DFT results

IGZO in P2/m, No. 10, defect pair of a Ga-on-Zn antisite and O-site N, cation-ordered cell, minimum-energy defect configuration for every charge state | HSE06 (remark: its two charges lie on unlike sites or axes; not checked against measurements) | transition level ε(+/0) measured from the VBM 1.43 eV | dε(+1/0)/dP, referenced to the VBM -23 meV/GPa | rate of change with pressure of EC − ET for the (+1/0) level 47 meV/GPa